First-principles data

Ba2InSbSe5 (space group Cmc21) by r2SCAN+SOC (remark: The undoped crystal's own electrons and holes change the coefficient by 10 μV/K or more up to 10¹⁸ per cm³ at 900 K, and the second set's often at heavier doping and lower temperature too. Those values hang on the gap, and on giving electrons and holes the same relaxation time. r2SCAN usually makes a gap too narrow. HSE06 gives these bands a gap of 1.45 eV) -> σ/τ at zero doping and T = 600 K 9.4e-05 ×10¹⁸ per Ω m s, σ/τ at zero doping and T = 900 K 0.0067 ×10¹⁸ per Ω m s
NaSbF4 (space group P21/c) by r2SCAN+rVV10 and r2SCAN -> dimensionless Fröhlich coupling strength for electrons 5.04, electron polaron binding energy 256 meV, valence-band Fröhlich constant 7.64, average LO phonon energy 47 meV
Hf1 S4 Sr2 (space group Pbam), evaluated at temperature T = 300 K by r2SCAN+rVV10 -> κph 2.7 W/(m·K), κL (isotopically pure) 2.7 W/(m·K), lattice thermal conductivity including grain-boundary scattering (100 nm grains) 2.0 W/(m·K), lattice thermal diffusivity 1.7 mm²/s, constant-volume heat capacity 1.56 MJ/(m³ K), heat-capacity-weighted anharmonic linewidth-to-frequency ratio in percent 4.0
C₇H₅NO₅Sr (space group P-1), conduction electrons by HSE06+SOC (remark: The electrons are so heavy that they may hop rather than move in bands, which the calculation assumes) -> 300 K Seebeck coefficient when doped to 1e+18 carriers per cubic centimeter -724 μV K⁻¹, 300 K Seebeck coefficient when doped to 1e+19 carriers per cubic centimeter -526 μV K⁻¹, 300 K Seebeck coefficient when doped to 1e+20 carriers per cubic centimeter -327 μV K⁻¹, 300 K Seebeck coefficient when doped to 1e+21 carriers per cubic centimeter -126 μV K⁻¹
ScSbO3 (space group R3m) by DFT-r2SCAN (remark: signs depend on the cell's orientation) -> piezoelectric matrix element d15 (strain-charge form) -47.8 pC/N, piezoelectric matrix element d22 (strain-charge form) 8.6 pC/N, piezoelectric matrix element d31 (strain-charge form) -2.4 pC/N, piezoelectric matrix element d33 (strain-charge form) -4.5 pC/N
lisiguangite (BiCuPtS₃) by DFT-r2SCAN -> maximum polar-mode LO frequency ωLO 370 cm-1
F4 Sr1 Zn1 (space group Cmc2₁) by DFT-r2SCAN -> largest thickness-shear coupling k² 17.9 %, maximum e31,f of a clamped film 1.07 C/m², highest figure of merit for piezoelectric energy harvesting 9.3 GPa
Al1 B1 Ba1 F2 O3 (space group P6₃/m), conduction electrons by HSE06+SOC -> maximum S²σ/τ at 300 K for abs(S) ≥ 100 μV/K 2.8 ×10¹⁰ W/(m K² s), maximum S²σ/τ at 600 K for abs(S) ≥ 100 μV/K 7.9 ×10¹⁰ W/(m K² s), maximum S²σ/τ at 900 K for abs(S) ≥ 100 μV/K 35 ×10¹⁰ W/(m K² s)
Ge1 O2 (space group I-42d) by DFT-r2SCAN -> root-mean-square displacement of Ge along one axis at 298 K 0.097 Å, root-mean-square displacement of O along one axis at 298 K 0.123 Å
F5 O2 Sc3 (space group Pnma), evaluated at temperature T = 300 K by DFT-r2SCAN -> percentage ratio of third-order to harmonic forces under classical thermal sampling 14, four-phonon percentage of the total scattering rate of heat-carrying phonons 7, percentage contribution of tunneling to thermal conductivity 21
LiFe2F6 (space group P42nm) by r2SCAN+U -> magnetic moment 0.00 μB/atom
α-AgVO₃ by DFT-r2SCAN -> E_f -1.85 eV per atom